Computed values

Task: estimate the r2SCAN result for an O atom (bonded to 2 Ga and 1 Zn; 2.88 Å from the defect) at interstitial H (charge -1; as a hydroxyl; nearest metals In at 2.6 Å, Zn at 2.6 Å, Ga at 3.0 Å, Ga at 3.0 Å and Ga at 3.1 Å) in amorphous InGaZnO4 of low density (5.24 g/cm³) (remark: not checked against measurements; a learned potential made the glass; metals trap two of the electrons, and in HSE06 such forms are almost never as stable as charge +1; without the cell's charged background, about 0.2 eV higher per unit of positive charge; with the core hole its sign may differ).
Answer: initial-state oxygen 1s core-electron binding energy minus its mean value in the film without defects 0.07 eV and O 1s BE shift (initial state only, same atom, defective minus pristine) 0.05 eV